Sn2Ag3Ni3 (space group #38), biaxially strained by -1% in the (001) plane; AM05; DOS near EF (about ±0.2 eV) 0.582 states/eV per atom
VHfS4, 2D slab; GGA-PBEsol; E_form -1.17 eV atom⁻¹